{"compound": "Mn2Rh3Si", "space_group": "Cmmm", "system": "(010) surface, 12.6 Å film", "method": "HSE06", "magnetic moment [μB/atom]": 1.6}
{"compound": "MnFe₃Co", "system": "(010)-oriented slab, ca. 8 Å thick, in the ordered crystal's own setting, outermost Mn sites occupied by Pd", "method": "PBEsol", "magnetic moment [μB/atom]": 2.0}
{"compound": "MnTeMoO₆", "space_group": "P2₁2₁2, #18", "system": "2D sheet, 1 layer thick", "method": "HSE03", "remark": "not the ground state", "magnetic moment [μB/atom]": 0.6}
{"compound": "Ag₂MnCr₂S₆", "space_group": "C2/m, #12", "system": "(0 1 0) slab, slab thickness = 5.1 Å", "method": "PBEsol+SOC", "magnetic moment [μB/atom]": 0.6}
{"compound": "IrCo3Ni2", "space_group": "P3m1", "system": "(11-20) surface, 7.7 Å film", "method": "HSE06", "remark": "doubtful: the run may have ended in a false, metastable or unconverged electronic or spin state", "magnetic moment [μB/atom]": 1.4}
{"compound": "CaMnFeSi₂", "space_group": "I-4m2, #119", "system": "(1 0 0) slab, slab thickness = 7.7 Å", "method": "HSE06", "magnetic moment [μB/atom]": 1.2}
{"compound": "CuNiO₂", "system": "(100)-oriented slab, ca. 7 Å thick, in the ordered crystal's own setting, outermost Cu sites occupied by Ag", "method": "r2SCAN", "magnetic moment [μB/atom]": 0.1}
{"compound": "MnCo₂Ni", "space_group": "P4/mmm, #123", "method": "BEEF-vdW", "magnetic moment [μB/atom]": 1.7}
{"compound": "DyMn₂Ge₂", "space_group": "I4/mmm, #139", "method": "HSE06", "magnetic moment [μB/atom]": 2.5}
{"compound": "CsKMnCl₄Br₂", "space_group": "I-4m2, #119", "method": "WC", "magnetic moment [μB/atom]": 0.3}
{"compound": "Mn₂Fe₂Co", "space_group": "Fmmm, #69", "system": "(0 1 0) slab, slab thickness = 5.9 Å", "method": "r2SCAN", "magnetic moment [μB/atom]": 3.1}
{"compound": "FeCoSi", "space_group": "P-62m, #189", "system": "(10-10) slab, slab thickness = 20.3 Å", "method": "HISS", "magnetic moment [μB/atom]": 1.3}